Simulation summary

Ni5Sn (R32), point defect Zn_{Ni} (next to 9 Ni and 3 Sn), on 1 of 20 sublattice sites | DFT-LDA (remark: doubtful: the run may have ended in a false, metastable or unconverged electronic or spin state) | net spin moment of the cell 0.039 μB | largest spin moment on one atom 0.004 μB